Calculations on wurtzite GaN containing 20.8 at.% boron relative to total cations (zero pressure, one Ga38B10N48 SQS) with r2SCAN+rVV10 (remark: not checked against measurements) yield an a-axis length of 3.041 Å and a cell length c of 5.027 Å.
With DFT-LDA, we obtain for layered hexagonal Al0.75Sc0.25N doped with 8.33 cat% B, held flat (pinned to the wurtzite polymorph's (0001) surface mesh, biaxial in-plane strain of +3%, cation disorder from a single Al32Sc12B4N48 SQS) (remark: not checked against measurements) an a-axis length of 3.282 Å and a cell length c of 4.336 Å.